We ran PBEsol on r2SCAN geometries on interstitial Ti in amorphous Al$_2$O$_3$ (mean over cells' lowest sites) (remark: not checked against measurements; a learned potential made the glass; charge or spin leaves the guest in some cells; an electronic state is unsure) and found that its (2+/+) charge transition level above the VBM is 2.70 eV and its (+/0) charge transition level above the VBM is 3.64 eV.